{"formula": "Ge₅SiN₈", "sg": "F4̄3m", "xc": "PET-MAD-S 1.6 (machine-learned potential)", "incompressibility [GPa]": 256}
{"formula": "SnPb₆S₇", "sg": "R3̄", "case": "uniaxial strain ∥ [112̄0]: -2%", "xc": "PBE", "computed smallest direct gap [eV]": 0.353}
{"formula": "Hf2Mo3C5", "sg": "R-3m", "case": "+2% biaxial strain in the (0001) plane", "xc": "PET-MAD-S 1.6 (machine-learned potential)", "strain-induced change in total energy [meV per atom]": 14.53, "direction-averaged in-plane stress σip (positive for tension) [GPa]": 10.51}
{"formula": "AlIn₂P₃", "sg": "Cc", "xc": "MACE-MPA-0+D3(BJ) (machine-learned potential)", "formation energy from the elements [eV per atom]": -0.31}
{"formula": "In2AsBi", "sg": "P-4m2", "xc": "vdW-DF", "remark": "without LO-TO splitting", "ω_max(Γ) [cm-1]": 116}
{"formula": "PbAl₃Pd₄", "sg": "R3", "xc": "r2SCAN", "average DOS within approximately ±0.2 eV of the Fermi level [states/eV per atom]": 0.198}
{"formula": "Mo₂SSeTe₂", "sg": "P3m1", "case": "+2% biaxial strain parallel to (0001)", "xc": "r2SCAN+rVV10", "remark": "doubtful: two programs disagree under rev-vdW-DF2", "c-axis lattice parameter [angstrom]": 13.36, "strain perpendicular to the (0001) plane [%]": -0.982}
{"formula": "cubic perovskite TiCaO₃", "xc": "r2SCAN", "electron band mass [m_0]": 0.60}
{"formula": "AlIn₆P₄As₃", "sg": "R3m", "case": "uniaxial strain ∥ [0001]: -0.5%", "xc": "GFN1-xTB (tight binding)", "strain-induced change in total energy [meV per atom]": 0.154, "uniaxial tensile stress (negative in compression) [GPa]": -0.382}
{"formula": "Ga₄As₃N", "sg": "P4̄3m", "xc": "PBEsol", "incompressibility [GPa]": 84}
{"formula": "monoclinic WO3", "sg": "P21/c", "case": "+1.6% biaxial strain in the (001) plane", "xc": "PBEsol", "strain-induced change in total energy [meV per atom]": 2.031, "direction-averaged in-plane stress σip (positive for tension) [GPa]": 1.275}
{"formula": "rock-salt TiN", "sg": "Fm-3m", "case": "-1.5% biaxial strain in the (110) plane", "xc": "PET-OMat-S (machine-learned potential)", "strain-induced change in total energy [meV per atom]": 7.037, "direction-averaged in-plane stress σip (positive for tension) [GPa]": -7.999}